Calculated properties

## monoclinic hafnium(IV) oxide, nearest-neighbor O_i–W_Hf pair, charge +1, spin 1/2, about C1 symmetry, nucleus: Hf with 8 O at 2.02 to 2.48 Å, 2.17 Å from the atom with the most spin
HSE06 hybrid DFT results
remark: this charge is never the stable one; the isotropic part lacks core polarization
isotropic ¹⁷⁷Hf hyperfine coupling a: -20.8 MHz
axial ¹⁷⁷Hf hyperfine coupling b (A∥ = a + 2b): -0.69 MHz

## CH2OH adsorbed on Rh(211) precovered with 1.7 (MeCp) per nm², 1.78 nm² cell
r²SCAN+rVV10//rev-vdW-DF2 results
remark: the same calculation in rev-vdW-DF2 missed its lab check on clean surfaces; the layer has a lower arrangement that the search missed; the slab's lower magnetic state isn't used; the clean surface's cell may differ in width
change in adsorption energy from the clean surface (positive if weaker): 0.07 eV